optB88-vdW gives NbW2MoS8 (space group P-6m2, No. 187) (remark: doubtful) a density of electronic states g(E) within roughly 0.4 eV on either side of the Fermi level of 0.190 states/eV per atom.

DFT-r2SCAN predicts that a two-dimensional (2D) nanosheet of Ta3CrSe8 has a density of electronic states g(E) within roughly 0.4 eV on either side of the Fermi level of 0.297 states/eV per atom, a spin polarisation near the Fermi level of -22.17 % and a largest atomic spin magnetic moment of 2.261 Bohr magnetons.

DFT-PBEsol predicts that a substitutional B impurity at the C site (next to 4 Nb and 2 Ta) in Ta3Nb2C5 (space group I4/mmm, No. 139) (10% B) has a density of electronic states g(E) within roughly 0.4 eV on either side of the Fermi level of 0.331 states/eV per atom.

DFT-r2SCAN gives a substitutional Ba impurity at the La site in LaRu2P2 (space group I4/mmm, No. 139) (1 in 5) a density of electronic states g(E) within roughly 0.4 eV on either side of the Fermi level of 0.471 states/eV per atom.